Calculated properties

compound  space group  method  remark  result  measured
Ti5Sn2  C2/m, no. 12  r2SCAN  -  largest atomic magnetic moment 0.88 Bohr magnetons; μ_0M_s 0.00 T; abs((N_↑ − N_↓)/(N_↑ + N_↓)) at E_F 0.00 %; ferromagnetic stabilization energy relative to the lowest competing magnetic order -7 meV per magnetic atom  -
Ho6Mn23  Fm-3m, no. 225  r2SCAN  4f moments left out  largest atomic magnetic moment 3.81 Bohr magnetons; μ_0M_s 0.80 T; abs((N_↑ − N_↓)/(N_↑ + N_↓)) at E_F 80 %  saturation moment per atom 1.91 μB
MnFe2Co3  P4/mmm  r2SCAN  -  largest atomic magnetic moment 3.34 Bohr magnetons; μ_0M_s 2.37 T; abs((N_↑ − N_↓)/(N_↑ + N_↓)) at E_F 80 %; ferromagnetic stabilization energy relative to the lowest competing magnetic order 183 meV per magnetic atom  -
Lu3Th  P6_3/mmc, no. 194  r2SCAN  the magnetic order is undecided  largest atomic magnetic moment 0.21 Bohr magnetons; μ_0M_s 0.09 T; abs((N_↑ − N_↓)/(N_↑ + N_↓)) at E_F 8 %  -
Sr3NbO6  P2_1/c, no. 14  r²SCANh  the magnetic order is undecided  largest atomic magnetic moment 0.26 Bohr magnetons; μ_0M_s 0.08 T; ferromagnetic stabilization energy relative to the lowest competing magnetic order 1 meV per magnetic atom  -
Ca4Y2Al7Cr2SiO24  P1, no. 1  r²SCAN+U  the magnetic order is undecided  largest atomic magnetic moment 1.69 Bohr magnetons; μ_0M_s 0.08 T; ferromagnetic stabilization energy relative to the lowest competing magnetic order 1 meV per magnetic atom  -
Fe8Si  I4/mmm, no. 139  r2SCAN  -  largest atomic magnetic moment 2.75 Bohr magnetons; μ_0M_s 2.27 T; abs((N_↑ − N_↓)/(N_↑ + N_↓)) at E_F 50 %; ferromagnetic stabilization energy relative to the lowest competing magnetic order 108 meV per magnetic atom  -
KGdS2  R-3m, no. 166  r2SCAN  -  largest atomic magnetic moment 6.97 Bohr magnetons; μ_0M_s 0.00 T; ferromagnetic stabilization energy relative to the lowest competing magnetic order -2 meV per magnetic atom  -